Computed values

At the MACE-MPA-0 (machine-learned potential) level, Fe2CoNi [Pmmm] shows a bulk elastic modulus of 147 GPa.